Simulation summary

## Nb9Te8 [P1, triclinic]
r2SCAN results
mean net atomic charge of Nb from Bader analysis: 0.73 e
mean net atomic charge of Te from Bader analysis: -0.82 e